Computed values

HSE06 on r2SCAN+rVV10 geometries predicts that polar Pca2₁ orthorhombic Hf<sub>0.5</sub>Zr<sub>0.5</sub>O<sub>2</sub> ((001)-oriented film at 0% epitaxial strain, biaxial, one Hf<sub>16</sub>Zr<sub>16</sub>O<sub>64</sub> special quasirandom structure, uniform switching in which polar layers become spacers and vice versa) has a calculated band gap (at the transition state) of 6.08 eV.
HSE06 on r2SCAN+rVV10 geometries gives wurtzite GaN with Y on 16.7% of the cation sites ((0001) film at 0% biaxial strain, one quasi-random Ga40Y8N48 cell, uniform polarization reversal through the layered hexagonal structure) a calculated band gap (at the transition state) of 2.87 eV.
HSE06 on r2SCAN+rVV10 geometries predicts that SnO<sub>2</sub> (anatase) (fully relaxed, space group I41/amd) (remark: not checked against measurements) has a calculated band gap of 3.45 eV.
HSE06 on r2SCAN+rVV10 geometries predicts that polar orthorhombic (Pca21) Hf0.5Zr0.5O2 with La on 6.25% of the cation sites and compensating vacancies on 1.56% of the O sites ((001) film at +1% biaxial strain, one quasi-random Hf15Zr15La2O63 cell, lowest unconstrained path found for polarization reversal in 32 formula units) has a calculated band gap (at the transition state) of 5.05 eV.
hybrid DFT (HSE06) gives wurtzite-structure AlN containing 4.17 at.% beryllium and 4.17 at.% zirconium relative to total cations (stress-free, Al<sub>44</sub>Be<sub>2</sub>Zr<sub>2</sub>N<sub>48</sub> SQS supercell, one configuration) (remark: this method missed its lab check) a calculated band gap (counting any defect levels) of 5.09 eV.
HSE06 on r2SCAN+rVV10 geometries predicts that polar orthorhombic HfO<sub>2</sub> with both Si substitution (6.25% of cation sites) and uncompensated O-site vacancies (3.12% of O sites) (unstressed, one Hf<sub>30</sub>Si<sub>2</sub>O<sub>62</sub> SQS, +P to −P along the lowest unconstrained path located, 32 f.u. switched) (remark: the saddle is unconfirmed) has a calculated band gap (at the transition state) of 2.21 eV.
r2SCAN+rVV10 predicts that wurtzite CuI, 180° domain wall, (31-40) wall plane (IDB* inversion domain boundary, kinks every 3½ unit cells, wall step by motion of these kinks, biaxial strain of +3% normal to the c axis) (remark: not checked against measurements; small changes of the gap are unreliable) has a calculated band gap (of a single domain, on the supercell's k-mesh) of 1.65 eV, a calculated band gap (with the walls, on the supercell's k-mesh) of 1.64 eV, a valence band edge relative to a single domain's of -0.03 eV and a conduction band edge relative to a single domain's of -0.05 eV.
DFT (LDA) gives zinc blende GaN with Sb on 8.33% of the cation sites (stress-free, one quasi-random Ga44Sb4N48 cell) (remark: the same calculation in HSE06 missed its lab check) a calculated band gap (counting any defect levels) of 0.38 eV.
HSE06 on r2SCAN+rVV10 geometries gives magnesium- and oxygen-doped cubic rocksalt AlN (8.33% of cation sites and 8.33% of anion sites, respectively) (stress-free, Al<sub>44</sub>Mg<sub>4</sub>N<sub>44</sub>O<sub>4</sub> SQS supercell, one configuration) (remark: this method missed its lab check) a calculated band gap (counting any defect levels) of 5.96 eV.
rev-vdW-DF2 predicts that an antiparallel-stacked PtS<sub>2</sub> bilayer in the AbC AcB configuration (P<sub>⊥</sub> = 1 GPa, sites bottom → top, anions uppercase) (remark: not checked against measurements) has a calculated band gap of 0.97 eV.
hybrid DFT (HSE06) predicts that Hf<sub>0.5</sub>Zr<sub>0.5</sub>O<sub>2</sub>:La,Y (P21/c monoclinic), La on 3.12% and Y on 3.12% of cation sites, compensating vacancies on 1.56% of O sites (stress-free, Hf<sub>15</sub>Zr<sub>15</sub>LaYO<sub>63</sub> SQS supercell, one configuration) (remark: not checked against measurements) has a calculated band gap (counting any defect levels) of 5.15 eV.
DFT (r2SCAN) predicts that rocksalt-structured Al<sub>0.67</sub>Sc<sub>0.33</sub>N with 2.08% of its cation sites taken by Mg and 2.08% by Hf (stress-free, Al<sub>30</sub>Sc<sub>16</sub>HfMgN<sub>48</sub> SQS supercell, one configuration) (remark: the same calculation in HSE06 missed its lab check) has a calculated band gap (counting any defect levels) of 1.69 eV.
r2SCAN+rVV10 predicts that In/Nb-codoped HfO<sub>2</sub> in the antipolar Pbca phase, 12.5 cation% In and 12.5 cation% Nb (stress-free, Hf<sub>24</sub>In<sub>4</sub>Nb<sub>4</sub>O<sub>64</sub> SQS supercell, one configuration) (remark: not checked against measurements) has a calculated band gap (counting any defect levels) of 3.42 eV.
HSE06 on r2SCAN+rVV10 geometries gives wz-Al<sub>0.67</sub>Sc<sub>0.33</sub>N with a cation-site Y concentration of 8.33% ((0001) film, ε<sub>xx</sub> = ε<sub>yy</sub> = +3%, single SQS cell (Al<sub>28</sub>Sc<sub>16</sub>Y<sub>4</sub>N<sub>48</sub>), lowest unconstrained switching pathway found, 48 f.u. switched) a calculated band gap (at the transition state) of 3.03 eV.
DFT (LDA) gives the rutile phase of TiO<sub>2</sub> (film orientation: (110), biaxial strain: +1%, space group: Imma, No. 74) (remark: not checked against measurements) a calculated band gap of 1.84 eV.
r2SCAN+rVV10 gives antipolar orthorhombic (Pbca) ZrO<sub>2</sub> doped with 6.25 cat.% Sm, charge-compensated by oxygen vacancies on 1.56% of the O sites (stress-free, Zr<sub>30</sub>Sm<sub>2</sub>O<sub>63</sub> SQS supercell, one configuration) (remark: not checked against measurements; 4f levels left out) a calculated band gap (counting any defect levels) of 3.84 eV.
DFT (LDA) gives a bilayer of GaSe-type In2SSe (Se-In-In-S from the bottom) on InSe in AbbA CbbC stacking (sites labeled bottom to top, uppercase for anions and lowercase for cations, strained to the same lattice parameter) (remark: not checked against measurements) a calculated band gap of 1.07 eV.
HSE06 on r2SCAN+rVV10 geometries predicts that SrTiO<sub>3</sub> perovskite (pseudomorphic (110) film on BaSnO<sub>3</sub>, Cc symmetry) (remark: not checked against measurements) has a calculated band gap of 4.05 eV.
HSE06 on r2SCAN+rVV10 geometries predicts that tetragonal ZrO<sub>2</sub> (P42/nmc) whose cation sites are 6.25% La and 6.25% Y and whose O sites are 3.12% vacant for charge compensation (stress-free, Zr<sub>28</sub>La<sub>2</sub>Y<sub>2</sub>O<sub>62</sub> SQS supercell, one configuration) (remark: not checked against measurements) has a calculated band gap (counting any defect levels) of 5.53 eV.
HSE06 on r2SCAN+rVV10 geometries gives a Pbcn-phase HfO<sub>2</sub> supercell with substitutional doping of 3.12 Ta per 100 cations and 1.56 N per 100 anions (stress-free, Hf<sub>31</sub>TaO<sub>63</sub>N SQS supercell, one configuration) (remark: not checked against measurements) a calculated band gap (counting any defect levels) of 5.35 eV.
HSE06 on r2SCAN+rVV10 geometries predicts that polar orthorhombic (Pca21) Hf0.5Zr0.5O2 with Mn on 6.25% of the cation sites and compensating vacancies on 3.12% of the O sites (stress-free, one quasi-random Hf15Zr15Mn2O62 cell, uniform polarization reversal through the tetragonal structure) has a calculated band gap (at the transition state) of 3.84 eV.
DFT (PBEsol) predicts that B1-phase AlN with Ga occupying 16.7% of cation sites (stress-free, Al<sub>40</sub>Ga<sub>8</sub>N<sub>48</sub> SQS supercell, one configuration) (remark: the same calculation in HSE06 missed its lab check) has a calculated band gap (counting any defect levels) of 3.35 eV.
HSE06 on r2SCAN+rVV10 geometries predicts that B1-phase ZnO with Sr occupying 16.7% of cation sites (stress-free, Zn<sub>40</sub>Sr<sub>8</sub>O<sub>48</sub> SQS supercell, one configuration) (remark: this method missed its lab check) has a calculated band gap (counting any defect levels) of 2.91 eV.
HSE06 on r2SCAN+rVV10 geometries gives polar orthorhombic (Pca21) Hf0.25Zr0.75O2 with uncompensated vacancies on 3.12% of the O sites (stress-free, one quasi-random Zr24Hf8O62 cell, lowest unconstrained path found for polarization reversal in 32 formula units) a calculated band gap (at the transition state) of 1.87 eV.